Computed values

r²SCAN+rVV10 run on β-Si₃N₄(0001) termination carrying 6.0 NH₂ + 6.0 NH per nm², C atom (in a molecule with no bond to the surface; bonded to 2 H, N and C; one of 4 alike) of intact adsorbed Hf(NEtMe)4, surface coverage 0.67 nm⁻² finished: bond length C-H = 1.10 Å, bond length C-N = 1.45 Å, bond length C-C = 1.53 Å, height above the adsorbate-free surface's top heavy atom = 6.6 Å